Calculated properties

A (100) film of HfCuSi2 (about 7 Å thick) was studied in r²SCAN, where its computed band gap equals 0.00 eV.
Within MS-PBEl, the (010) surface of Ba2SiO2S2 (P21/m) (6.1 Å film) is found to have a computed band gap of 3.73 eV.
Within HSE06, orthorhombic lithium strontium phosphide LiSrP (Pnma, No. 62) is found to have a computed band gap of 1.87 eV.
Within HISS+SOC, the (0 1 0) face of orthorhombic SrLaAuSTe2 (Cmcm, No. 63) (thickness t = 14.4 Å) is found to have a computed band gap of 1.42 eV.
monoclinic intermetallic Pd3AuCu2Sn8 (Pm, No. 6) was studied in HSE06, where its computed band gap equals 0.00 eV.
Within HSE06, the (0 0 1) face of cubic cobalt indium sulfide Co4InS8 (F-43m, No. 216) (thickness t = 14.4 Å) is found to have a computed band gap of 0.00 eV.
Within LDA, the (10-10) face of trigonal intermetallic TaMo5 (P-3m1, No. 164) (thickness t = 15.5 Å) is found to have a computed band gap of 0.00 eV.
Within r²SCAN, the (10-10) face of trigonal nickel copper antimonide NiCuSb2 (P-3m1, No. 164) (thickness t = 3.5 Å) is found to have a computed band gap of 0.00 eV.
Mo3S5Te (Cm) was studied in vdW-DF, where its computed band gap equals 0.96 eV.
A sheet of orthorhombic iron nickel telluride Fe2NiTe2 (Ibam, No. 72) (2-layer-thick film) was studied in HSE06+D3(BJ), where its computed band gap equals 0.00 eV.
The (0 1 0) face of monoclinic indium manganese zirconium sulfide In2MnZr2S6 (C2/m, No. 12) (thickness t = 16.3 Å) was studied in HSE06 (remark: not the ground state), where its computed band gap equals 1.20 eV.
Within HSE06, the (1 1 0) face of cubic intermetallic HfRuCoAl (F-43m, No. 216) (thickness t = 6.5 Å) is found to have a computed band gap of 0.00 eV.
The (1 0 0) face of tetragonal intermetallic Fe7Co (I4/mmm, No. 139) (thickness t = 9.9 Å) was studied in MS0, where its computed band gap equals 0.00 eV.
The (1 1 0) face of tetragonal intermetallic Mg3Pd2In (P4/mmm, No. 123) (thickness t = 4.4 Å) was studied in PBEsol, where its computed band gap equals 0.00 eV.
Within HSE06, the (1 0 0) face of tetragonal GaAl2AsSb2 (I-4m2, No. 119) (thickness t = 10.6 Å) is found to have a computed band gap of 1.01 eV.
tetragonal intermetallic Ta2IrCo2 (P4/mbm, No. 127) was studied in SCAN+rVV10, where its computed band gap equals 0.00 eV.
Within GLLB-SC, orthorhombic ordered Sn1.5Si1.5N4 (Imm2, No. 44) is found to have a computed band gap of 3.17 eV.
Tm2Pd2In (P4/mbm) was studied in HSE06, where its computed band gap equals 0.00 eV.
Within PBEsol+D3(BJ), the (11-20) face of rhombohedral MgZn4S4Te (R3m, No. 160) (thickness t = 7.9 Å) is found to have a computed band gap of 2.29 eV.
Within WC, a (001) film of intermetallic TaPt2 (film thickness ca. 8 Å, Miller–Bravais indices {11-20} in the hexagonal parent, Nb substitution at the outermost Ta positions) is found to have a computed band gap of 0.00 eV.
The (1 0 0) face of monoclinic calcium hafnium zirconium nitride Ca3HfZr2N6 (C2/m, No. 12) (thickness t = 14.1 Å) was studied in HSEsol, where its computed band gap equals 1.47 eV.
The (11-20) face of trigonal RbGaPH (P3m1, No. 156) (thickness t = 5.9 Å) was studied in HSE06, where its computed band gap equals 2.01 eV.
rhombohedral intermetallic Au2Cu3 (R-3m, No. 166) was studied in WC, where its computed band gap equals 0.00 eV.
Within HSEsol, a (111) film of intermetallic SrTl3 (thickness ~8 Å, Ba replacing the outermost Sr atoms) is found to have a computed band gap of 0.00 eV.
Within HSE12, the (1 0 0) face of tetragonal scandium hafnium phosphide Sc2HfP2 (P4/mbm, No. 127) (thickness t = 13.8 Å) is found to have a computed band gap of 0.00 eV.
Within rSCAN, cubic intermetallic Mo3Rh (Pm-3n, No. 223) is found to have a computed band gap of 0.00 eV.
Within HSE06, the (1 0 1) face of tetragonal intermetallic CaCu4Zn2 (I4/mmm, No. 139) (thickness t = 11.7 Å) is found to have a computed band gap of 0.00 eV.
The (1 0 1) face of tetragonal intermetallic CaY4Pt5 (P4/mmm, No. 123) (thickness t = 13.5 Å) was studied in r2SCAN+SOC, where its computed band gap equals 0.00 eV.
Within HSE12, tetragonal Zr3Pd4Sb2As2 (I-42m, No. 121) is found to have a computed band gap of 0.75 eV.
Within HSE06, monoclinic intermetallic Ba2Au6AgZn (C2/m, No. 12) is found to have a computed band gap of 0.00 eV.
A (11-20) film of yttrium carbide Y3C (thickness ~7 Å, La replacing the outermost Y atoms) was studied in HSE06, where its computed band gap equals 0.00 eV.
Within HISS, the (0 1 0) face of orthorhombic Mg2GeO4 (Pbam, No. 55) (thickness t = 9.0 Å) is found to have a computed band gap of 6.09 eV. As measured, Mg2GeO4 (spinel, Fd-3m) has an optical gap of 5.1 eV (film, spectroscopic ellipsometry).